DFT results

CaY₂SnO₆ [R3], under biaxial strain of +1.5% in the (101̄0) plane by G0W0+BSE => refractive index at 589 nm with excitons 2.048
FrLuSe₂ [R3̄m] by LDA+SOC (remark: doubtful) => mean electron mass 0.41 m_e
CsAgCaH₄ [I4mm] by r2SCAN (remark: without LO-TO splitting) => top optical phonon 1498 cm-1
ordered Al₀.₂₅In₀.₇₅P₀.₅As₀.₂₅Sb₀.₂₅ [P1], uniaxially strained by +1% along [010] by LDA => calculated band gap 0.29 eV
Cs₂SrCl₄ [I4/mmm], constrained to the Cs₂CaCl₄ lattice by HLE16 => mean electronic relative permittivity 2.156, long-wavelength refractive index (mean over directions) 1.468, birefringence (extraordinary less ordinary index) 0.010
CaB2SiO6 [R-3], +2% biaxial strain in the (11-20) plane, other dimensions held by r2SCAN => static permittivity 9.2
GaAlAsSb [Pmm2] by r2SCAN => calculated band gap 0.45 eV
CaMgBiI [R3̄m] by DD-RSH-CAM => calculated band gap 2.43 eV
ordered ZnS₀.₂₅Te₀.₇₅ [Amm2] by PBEsol => calculated band gap 0.47 eV
Ta₄Mn [I4/m] by HSE06 => volume 16.7 Å³/atom
Mo2AuC [P63/mmc] by PET-OMAD-S (machine-learned potential) => elastic constant C44 93.22 GPa, Poisson's ratio (Hill average) 0.328, longitudinal speed of sound in a polycrystal 5.310 km/s, transverse speed of sound in a polycrystal 2.686 km/s, elastic Debye temperature 375.8 K
Ba₂LuAsO₆ [Fm3̄m] by vdW-DF2 => lowest optical phonon at the zone centre (negative if imaginary) 119.2 cm⁻¹
Sr₃Al₂P₄ [C2/c] by r2SCAN => volume 24.9 Å³/atom
Nb₅Cu [Cmmm], constrained to the V₅Cu lattice by HSE06 (remark: without LO-TO splitting) => top optical phonon 346 cm-1
MgCu₂GeTe₄ [I4̄2m], under biaxial strain of +3% in the (001) plane by r2SCAN => energy relative to the unstrained cell 9.236 meV/atom, mean in-plane stress, positive in tension 1.690 GPa
Zn₃BiI₃ [Pm] by r2SCAN+D3(BJ)-ATM => mean electron mass 0.12 m_e